gas-phase electron–ZrOCl collision process yielding the ZrCl⁺ fragment ion, a neutral O atom and 2 free electrons
functional: ωB97M-V//ωB97X-D3(BJ)
remark: not checked against measurements
thermochemical threshold energy at 0 K: 14.30 eV